| Formula | Method | d$_{TS}$(B-Br), breaking bond [Å] | Magnitude of the imaginary frequency at the transition state in the rigid-slab approximation [1/cm] | Transition-state net Bader charge of the adsorbate [e] | ZPVE correction to the forward barrier height [eV] |
|---|---|---|---|---|---|
| BBr* → B* + Br* on Mo(110) | rev-vdW-DF2 | 2.24 | 71 | -0.89 | -0.01 |